Computed values

When O on C's site next to Si on C's site in 4H-SiC (P63mc) (4H polytype, charge +2, on the C site with 4 Si at 1.88 to 1.90 Å and the C site with 4 Si at 1.89 Å, atom: Si with 4 Si at 2.14 to 2.18 Å, part of the defect) is calculated with r2SCAN ΔSCF (remark: such values missed their lab check; the frozen core may make Si's shifts 10 to 20% too large), the Si 2p core-level binding energy shift relative to the average over Si sites in the perfect crystal is -2.19 eV, the Si 2p BE shift due to initial-state effects, relative to the pristine bulk value averaged over Si sites is -1.92 eV and the core-hole screening component of the Si 2p XPS chemical shift with respect to the mean over silicon sites in the defect-free crystal is -0.27 eV.